- Na$_{7}$LuSeS [P3m1, No. 156]: DFT (r2SCAN) crystal density 2.23 g/cm³, decomposition energy (negative if stable) 50 meV atom⁻¹, E$_{coh}$ 2.49 eV per atom, electronic DOS g(E$_{F}$) 0.32 per eV per atom
- NaSr$_{3}$Si$_{4}$ [Pmm2, No. 25]: DFT (r2SCAN) polarization-dependent reflectance difference (300 nm) 16 points